## w-AlN, Li_Al center, charge 0, spin 1, about Cs symmetry, nucleus: N with 3 Al at 1.83 to 1.86 Å and 1 Li at 1.90 Å, 3.32 Å from the atom with the most spin, mean of 2 alike
PBEsol on HSE06 geometries results
a_iso(¹⁴N): 2.44 MHz
¹⁴N dipolar HFCC A_dip (A∥ = A_iso + 2A_dip): 3.24 MHz
¹⁴N nuclear quadrupole coupling constant: -0.64 MHz
Voronoi spin population of the atom: 0.152 electrons

## wurtzite GaN in #186, Moᵢ center, charge +3, spin 3/2, about Cs symmetry, nucleus: N with 4 Ga at 2.02 to 2.07 Å and 1 Mo at 2.19 Å, 2.19 Å from the atom with the most spin, mean of 2 alike
DD-PBE0 on HSE06 geometries results
a_iso(¹⁴N): 1.61 MHz
¹⁴N dipolar HFCC A_dip (A∥ = A_iso + 2A_dip): -0.90 MHz
¹⁴N nuclear quadrupole coupling constant: -0.42 MHz
Voronoi spin population of the atom: 0.109 electrons

## c-BN, B_N center, charge +1, spin 1/2, about Cs symmetry, nucleus: N with 4 B at 1.52 to 1.58 Å, 2.64 Å from the atom with the most spin, mean of 2 alike
r2SCAN on HSE06 geometries results
remark: the ground state is unsure; in a test radical the isotropic part was over 25% off the all-electron value
a_iso(¹⁴N): 5.43 MHz
¹⁴N dipolar HFCC A_dip (A∥ = A_iso + 2A_dip): 2.66 MHz